Crystal & Symmetry & Theory & Remark & Energy of mixing ΔE$_{mix}$ (reference states: Ba$_2$ZrTiO$_6$ and Sr$_2$ZrTiO$_6$, both in space group Fm$\bar{3}$m) [meV/atom] \\
\hline
BaSrZrTiO$_6$ & F$\bar{4}$3m, cubic & PBE0 & doubtful: it includes the strain energy of another functional's geometry & 4.400 \\